Calculated properties

Ir(111)-(2×2)-O (θ = 1/4, fcc sites), C atom (bonded to H and 2 C, and to Ir of the surface; one of 4 alike) of intact adsorbed aniline, coverage 0.98 per nm² by r²SCAN ΔSCF on r²SCAN+rVV10 geometries (remark: its lab check passed, but had no case like this; a bond of the surface opens) => C 1s binding energy (referenced to the Fermi level, calibrated to one measured line) 284.31 eV